DFT results

According to r2SCAN+rVV10, initially bare tetragonal SrTiO3(001), SrO-ended, after replacing 14.9 O per nm² by S (in-plane supercell area: 1.21 nm2) (remark: a rebuilt layer, which a real surface needn't reach; from a provisional projection; the slab may be too thin) has a mean S-Sr ICOHP (added S bonded to 3 Sr and 1 Ti, with at least one of those over 0.6 Å above it) of -0.93 eV, a mean S-Sr bond order ICOBI (added S bonded to 3 Sr and 1 Ti, with at least one of those over 0.6 Å above it) of 0.14, a mean S-Ti ICOHP (added S bonded to 3 Sr and 1 Ti, with at least one of those over 0.6 Å above it) of -4.18 eV and a mean S-Ti bond order ICOBI (added S bonded to 3 Sr and 1 Ti, with at least one of those over 0.6 Å above it) of 1.01.